DFT results

Calculations on Al4 Pd2 Zn1 (Cmmm) with r2SCAN yield a density of 5.900 g/cm³, a mean distance to the nearest neighbour of 2.581 Å, a lattice constant a of 6.178 Å, a lattice constant b of 8.446 Å, a lattice constant c of 4.166 Å and a mean distance from the Zn site to its 12 nearest neighbours of 2.748 Å.